Calculated properties

Compound & Symmetry & Case & Functional & Remark & Result \\
\hline
fourth transition state in the aqueous cleavage of the Al-O bond of Al(OH)2(H2O)-OSi(OH)3 (a cluster model of a silicate of Al) by H2O2 (keeping its O-O bond) & - & 3 further explicit waters, etchant at 1 mol/L, a path on which the metal first binds the new group; at this point: Al-O breaks & B3LYP-D4/C-PCM & - & Al-O distance (bond to the leaving group) 2.600 Å; magnitude of the imaginary frequency 81 cm-1 \\
ZrO2 & P42/nmc & interstitial Li, in the growth that favours it most, with chemical potentials relative to the elements of -0.64 eV for Li & r²SCAN with HSE06 band edges + a polaron self-interaction correction & a lower state may be missing; not checked against measurements & formation energy with Fermi level at valence band top (charge 0) 2.31 eV \\
3C-SiC & - & Sr incorporated on the C sublattice (Sr$_\text{C}$) & hybrid DFT (HSE06) & a charge may not be stable & transition level above valence band (+4/+3) 0.84 eV; transition level below conduction band (+4/+3) 1.39 eV \\
dimerized Si(100) slab (2×1 reconstruction, one terminal H per dimer atom) & - & band of the bend of SiH bonded to three Si (2 modes per cell) at the reacting site before the step Si-H* + HfCl4 → Si-HfCl3* + HCl, supercell cross-section 1.2 nm² & rev-vdW-DF2 & - & harmonic wavenumber (intensity-weighted mean) 592 cm-1 \\
InGaZnO$_{4}$ & P2/m, monoclinic & pair made of Si incorporated on the Ga sublattice and a vacancy on the Zn sublattice (Si$_\text{Ga}$–V$_\text{Zn}$), Ga and Zn ordered in rows, charge 0, spin 1/2, about C1 symmetry, nucleus: Ga with 5 O at 1.87 to 2.18 Å, 1.89 Å from the atom with the most spin & r²SCAN on HSE06 geometries & this charge is never the stable one; the isotropic part lacks core polarization; in a test radical the isotropic part was over 25% off the all-electron value & isotropic ⁶⁹Ga hyperfine coupling a -98.5 MHz; axial ⁶⁹Ga hyperfine coupling b (A∥ = a + 2b) -1.18 MHz \\
hydrogen interstitial in an amorphous ZrO$_{2}$ capacitor stack with Pt(111) electrodes & - & distance 7.8 Å to the electrode's outermost atomic plane, interface 2, in the a-ZrO$_{2}$ layer, 9.9×10¹³ cm⁻² & DFT (r2SCAN) & one site in one model & charge state at the electrode's Fermi level 1 e; number of Bader electrons that the electrode gains from the defect 0.40; Bader charge of the H atom 0.61 e; length of the H atom's shortest bond, to O 0.970 Å \\
SiH3(NMe2) adsorbed on bare rutile TiO2(110) & - & 0.87 intact molecules per nm² & r²SCAN+rVV10 & at best metastable, as a reacted form is lower in r2SCAN+rVV10 & shortest bond from adsorbate N to surface Ti 2.43 Å; largest change in Si-N bond length on adsorption 0.071 Å; largest change in C-N bond length on adsorption 0.039 Å; largest change in Si-H bond length on adsorption -0.019 Å \\
gas-phase electron–CBr$_{3}$I collision process yielding the CBr$_{3}$⁺ fragment ion, a neutral I atom and 2 free electrons & - & - & CCSD(T)//ωB97X-D3(BJ) & - & thermochemical threshold energy at 0 K 9.48 eV \\
solid-phase Ga(C$_{4}$H$_{10}$O)Cl$_{3}$ (with C$_{4}$H$_{10}$O given by the SMILES CCOCC) & - & molecular solid in P21/c, primitive cell of 4 formula units, assumed to pack like the corresponding aluminum compound & rev-vdW-DF2 & this method missed its lab check on differences between like compounds & change in zero-point energy on sublimation -1.6 kJ/mol \\
amorphous indium gallium zinc oxide with an atomic ratio of In:Ga:Zn = 3:1:1 & - & O atom (bonded to 3 In and 1 Zn at 1.93 to 2.24 Å), defect-free quenched configuration #2 & r²SCAN with semicore states & such values missed their lab check; a learned potential made the glass & quadrupole coupling C_Q of ¹⁷O 3.56 MHz \\
WC & P$\bar{6}$m2, hexagonal & freestanding 0.44-nm-thick (11$\bar{2}$0)-oriented thin film, number of atomic layers: 3, T: 300 K, transport axis: [1$\bar{1}$00] & RPBE on rescaled r²SCAN geometries & not checked against measurements; functionals differ widely on its moments & ballistic conductance per width 3.63 G₀/nm; ballistic conductance per cross-sectional area 0.639 ×10¹⁵ S/m²; ratio to the bulk's ballistic conductance per area 2.33; ratio to the bulk's conductivity (at the same constant relaxation time) 1.63; share of the ballistic conductance in the majority spin channel 43 % \\
gas-phase electron–BrNO collision process yielding the NBr⁺ fragment ion, a neutral O atom and 2 free electrons & - & - & PBE0-D3(BJ)//ωB97X-D3(BJ) & not checked against measurements & thermochemical threshold energy at 0 K 16.00 eV \\
gas-phase dissociative ionization e⁻ + SiMe(NEt2) → SiMe⁺ + NEt2 + 2 e⁻ & - & - & r²SCAN-D4//ωB97X-D3(BJ) & not checked against measurements & thermochemical threshold energy at 0 K 10.89 eV \\
Sn in place of one Mo atom 3.1 Å below the Si-terminated tetragonal MoSi2(112) surface & - & - & BEEF-vdW on rescaled rev-vdW-DF2 geometries & the same calculation in rev-vdW-DF2 missed its lab check on pure metals; metastable, as a structure with a displaced host atom lies lower & substitution energy (Sn taken from solid α-Sn, Mo returned to solid Mo) 4.35 eV; segregation energy (from the like site 5.0 Å deep, negative if this site is favored) -0.73 eV \\
gas-phase dissociative ionization e⁻ + InMe(OH2) → InMe + H2O⁺ + 2 e⁻ & - & - & B2GP-PLYP-D3(BJ)//ωB97X-D3(BJ) & not checked against measurements & thermochemical threshold energy at 0 K 12.70 eV \\
Si(001) 2×1 surface, H-terminated away from the reaction site, with one P atom in the nearest top-layer site of the same kind not bonded to the reaction site & - & reaction SiH2Cl2(g) → SiH2Cl* + Cl* (dissociative adsorption) at the two atoms of one dimer (bare Si and bare Si), no H bonded to P, surface unit cell of 2.36 nm² & RPBE//r²SCAN+rVV10 & not checked against measurements & adsorption energy before reaction (negative if bound) 0.11 eV; reaction energy (from the separated reactants to the product) -1.68 eV \\
gas-phase dissociative electron attachment e⁻ + Co(OMe) → Co + OCH3⁻ & - & - & r²SCAN-D4//ωB97X-D3(BJ) & not checked against measurements; a ground state's spin is unsure & thermochemical threshold energy at 0 K 1.52 eV \\
the gas-phase ion-pair formation e⁻ + RuMe(CO)2 → Ru(CO)2⁺ + CH3⁻ + e⁻ & - & - & ωB97M-V//ωB97X-D3(BJ) & not checked against measurements & thermochemical threshold energy at 0 K 9.46 eV \\
amorphous SiOCN containing 11 atomic percent hydrogen (modeled as Si$_{40}$O$_{40}$N$_{18}$C$_{10}$H$_{14}$) & - & one NH3 molecule, at one cell's bottleneck, in a ring of 8 Si, 2 C, 1 N and 5 O atoms, centred 2.22 Å from the nearest atom of the undisturbed glass, closest contact H to N 1.91 Å, at the transition state & r²SCAN+rVV10 & the glass is a bond-switching model & Bader charge of the molecule 0.00 e; longest bond length in the molecule 1.020 Å; largest displacement of an atom of the glass 1.23 Å; strain energy of the glass 0.48 eV \\
clean NiAl(110) & - & Cl atom (bonded to W) of intact adsorbed WCl5, surface coverage 1.08 nm⁻² & PBEsol ΔSCF on r²SCAN+rVV10 geometries & not checked against measurements; a charge-transfer final state, so the main line may lie higher & core-level Cl 2p3/2 binding-energy shift (relative to Cl bonded to H in gaseous HCl, after adding the adsorbate-free surface's work function) -5.23 eV \\
two-atom system of uncharged O and K in free space & - & lowest electronic state found, interaction energy divided by the bare nuclear Coulomb repulsion & scalar-relativistic r²SCAN & not checked against measurements & screening function (0.1 Å apart) 0.512; screening function (0.125 Å apart) 0.449; screening function (0.15 Å apart) 0.398; screening function (0.2 Å apart) 0.313; screening function (0.25 Å apart) 0.247; screening function (0.3 Å apart) 0.196 \\
a-Al$_{2}$O$_{3}$ slab with 7.2 surface OH per nm² & - & reaction SiMe(NMe2)3 → SiMe(NMe2)2* + NMe2* (SiMe(NMe2)3 = tris(dimethylamino)(methyl)silane), simulation cell cross-section 1.11 nm² & r²SCAN+rVV10 & not checked against measurements; one patch of a glass that a learned potential made; other bonds change too; the slab has a lower form & reaction energy (from the separated reactants to the adsorbed products) -1.32 eV \\
SiCl$_{3}$(ads) → SiCl$_{2}$(ads) + Cl(ads) on Si-terminated RhSi(011) (MnP type, axes b < a < c) & - & - & harmonic transition-state theory on RPBE//rev-vdW-DF2 & no saddle, as the path falls straight to the products & log10 of the forward rate constant in s⁻¹ (200 °C) 13.0; log10 of the forward rate constant in s⁻¹ (300 °C) 13.1; log10 of the forward rate constant in s⁻¹ (400 °C) 13.1; log10 of the backward rate constant in s⁻¹ (300 °C, per site at unit coverages) 5.8 \\
16-formula-unit anatase TiO$_{2}$ cell containing 2 B_Ti and 1 oxygen vacancy (V_O) & - & stress-free P$\bar{1}$ cell, most stable atomic arrangement found & r²SCAN+rVV10 & not checked against measurements & effective coordination number of B 3; largest displacement of B from its ideal site 1.17 Å; largest displacement of O from its ideal site 1.20 Å \\